With r2SCAN, we obtain for a neutral Sc vacancy defect (Vac$_{Sc}$) in Al1 Rh2 Sc6 (Immm, orthorhombic) (Sc-rich) a defect formation enthalpy ΔH$_f$ of 2.2 eV.

Calculations on a neutral Cu vacancy defect (Vac$_{Cu}$) in stannite Cu$_2$CdSnSe$_4$ (Cu-rich) with r2SCAN yield a defect formation enthalpy ΔH$_f$ of 0.5 eV.